low-density a-InGaZnO4 (ρ = 4.75 g/cm³), O atom (neighbours Ga at 1.85 Å (which has 3 O), Ga at 1.88 Å (4 O), In at 2.27 Å (5 O); 2.92 Å from the defect) at an O vacancy (charge +1; the missing O was bonded to 2 Ga and 1 Zn; nearest metals Ga at 1.7 Å, Ga at 1.9 Å, Zn at 2.3 Å, Ga at 3.6 Å and In at 3.8 Å)
functional: LAK on r²SCAN geometries
remark: a learned potential made the glass; this form is never the stable one in HSE06
local s spin magnetization inside the PAW sphere: 0.005 electrons
p spin population ρ_p inside the atom's PAW sphere: 0.053 electrons